Computed values

| crystal | system | theory | remark | result |
|---|---|---|---|---|
| anatase TiO$_{2}$ supercell of 16 formula units with 1 Sc and 1 Sb substituting for Ti | lowest in energy of the arrangements tried, cell shape and volume relaxed | DFT-PBEsol | the same calculation in r2SCAN+rVV10 missed its lab check; these methods wrongly put other TiO2 phases below rutile | energy relative to rutile -41.0 meV per formula unit |
| gaseous Y(SiH3)Cl2 | name: dichloro(silyl)yttrium | G0W0@ωB97X-D3(BJ)//ωB97X-D3(BJ) | not checked against measurements | binding energy of occupied level 1 counted down from the HOMO, degenerate levels counted once 9.0 eV; binding energy of occupied level 2 counted down from the HOMO, degenerate levels counted once 11.9 eV; binding energy of occupied level 3 counted down from the HOMO, degenerate levels counted once 12.0 eV; binding energy of occupied level 4 counted down from the HOMO, degenerate levels counted once 12.0 eV; binding energy of occupied level 5 counted down from the HOMO, degenerate levels counted once 12.1 eV; binding energy of occupied level 6 counted down from the HOMO, degenerate levels counted once 12.5 eV |
| Ge interstitial in hydrogenated amorphous silicon (a-Si:H, 10 at.% H) | total charge 0, sample mean over the set of cells | DFT (r2SCAN) | a learned potential made the glass; a saddle is unconfirmed; an electronic state is unsure | saddle-point net spin moment for migration 0.0 μB; nearest-neighbor distance of Ge at the transition state of migration 2.35 Å; network deformation energy of the glass in the activated state of the diffusion hop 2.68 eV |
| amorphous gallium zinc oxide with an atomic Ga:Zn ratio of 1:1 | O atom (bonded to 3 Ga; 2.75 Å from the defect) at an O vacancy holding one H (charge -1; as H on metal; the missing O was bonded to 2 Ga and 1 Zn; nearest metals Ga at 1.7 Å, Ga at 2.0 Å, Zn at 2.2 Å, Ga at 3.6 Å and Ga at 3.6 Å) | DFT (r2SCAN) | not checked against measurements; a learned potential made the glass; metals trap two of the electrons; without the cell's charged background, about 0.2 eV higher per unit of positive charge; with the core hole its sign may differ | ΔE$_{B}$(O 1s, initial state) with respect to the pristine-film O average 0.63 eV; defect-induced initial-state shift in the O 1s binding energy of the same atom -0.12 eV |
| outward hopping of atomic P at the Ru(10-10) facet | θ = 1.4 P atoms nm⁻², segregation from the preferred site 2.15–4.3 Å deep to the preferred surface site | rev-vdW-DF2 | not checked against measurements; metastable, as a structure with a displaced host atom lies over 1 eV lower; the saddle leads to a state with a displaced host atom; not the effective barrier, as the route passes a lower minimum that would trap the atom | E$_{TS}$ − E$_{IS}$ without zero-point energy 0.00 eV |
| adsorbed SiH$_{3}$SiH$_{2}$ on NiSi(111) (mixed Ni/Si termination, CO precoverage 8.6 nm⁻²) | simulation cell of 1.16 nm² in the surface plane | rev-vdW-DF2 | the surface itself rearranges; the layer rearranges into a higher form than its reference, and a lower one may exist | q$_{Bader}$(ads) 0.21 e; change in surface work function after adsorption -0.28 eV; highest harmonic vibrational frequency of the adsorbate 2219 1/cm |
| amorphous In-Ga oxide (In:Ga = 1:5) | O atom (of a hydroxyl; neighbours Ga at 1.87 Å (which has 4 O), Ga at 2.29 Å (5 O); H at 0.969 Å; 0.97 Å from the defect) at interstitial H (charge -1; as a hydroxyl; nearest metals Ga at 2.4 Å, Ga at 2.6 Å, Ga at 2.7 Å, Ga at 2.7 Å and Ga at 2.8 Å) | LAK on r2SCAN geometries | such values missed their lab check; a learned potential made the glass; metals trap two of the electrons, and in HSE06 such forms are almost never as stable as charge +1; the sign means little, as η is near 1 | ¹⁷O quadrupolar coupling constant C_Q -6.59 MHz; η (EFG) 0.98 |
| Sb diffusion in bulk Rh | - | RPBE | the same calculation in r2SCAN missed its lab check | Arrhenius activation energy for diffusion, including any point-defect formation term 3.11 eV |